First-principles data

a free-standing (112) film of 8 cation layers cut from tetragonal (P42/nmc) ZrO2, indexed on a 3.6 × 3.6 × 5.2 Å cell, with 3 × (O added as a peroxide) on each face per 37 Å² cell by r2SCAN+rVV10 (remark: not checked against measurements) => average cation Bader charge in cation layer 1 from the surface (averaged over both surfaces) 2.64 e, average cation Bader charge in cation layer 2 from the surface (averaged over both surfaces) 2.65 e, average cation Bader charge in cation layer 3 from the surface (averaged over both surfaces) 2.70 e, average cation Bader charge in cation layer 4 from the surface (averaged over both surfaces) 2.68 e
a free-standing (001) film of 8 cation layers cut from polar orthorhombic (Pca21) Hf0.5Zr0.5O2, polar axis c, Hf and Zr in alternate planes, bare, faces named by its polarization as cut by r2SCAN+rVV10 (remark: not checked against measurements; the film left that phase as it relaxed, and what it became depends on the search) => mean cation Bader charge Q_B in cation layer 1 from the positively polarised surface 2.59 e, mean cation Bader charge Q_B in cation layer 2 from the positively polarised surface 2.64 e, mean cation Bader charge Q_B in cation layer 3 from the positively polarised surface 2.66 e, mean cation Bader charge Q_B in cation layer 4 from the positively polarised surface 2.66 e, mean cation Bader charge Q_B in cation layer 5 from the positively polarised surface 2.66 e, mean cation Bader charge Q_B in cation layer 6 from the positively polarised surface 2.66 e
free-standing (001) slab of monoclinic (P21/c) HfO₂ with 8 cation layers, without adsorbed species by r2SCAN+rVV10 (remark: not checked against measurements) => average cation Bader charge in cation layer 1 from the surface (averaged over both surfaces) 2.59 e, average cation Bader charge in cation layer 2 from the surface (averaged over both surfaces) 2.65 e, average cation Bader charge in cation layer 3 from the surface (averaged over both surfaces) 2.65 e, average cation Bader charge in cation layer 4 from the surface (averaged over both surfaces) 2.65 e
free-standing TiO₂ in the rutile structure (P42/mnm, (100) slab, thickness = 6 cation layers), both faces substituted, each with 3 × (NH instead of O) per 54 Å², 2×2 cell by r2SCAN+rVV10 (remark: not checked against measurements; sensitive to the arrangement of H) => ⟨q_Bader⟩ of cations in cation layer 1 (numbered from the higher-E_vac side) 2.23 e, ⟨q_Bader⟩ of cations in cation layer 2 (numbered from the higher-E_vac side) 2.33 e, ⟨q_Bader⟩ of cations in cation layer 3 (numbered from the higher-E_vac side) 2.36 e, ⟨q_Bader⟩ of cations in cation layer 4 (numbered from the higher-E_vac side) 2.36 e, ⟨q_Bader⟩ of cations in cation layer 5 (numbered from the higher-E_vac side) 2.33 e, ⟨q_Bader⟩ of cations in cation layer 6 (numbered from the higher-E_vac side) 2.23 e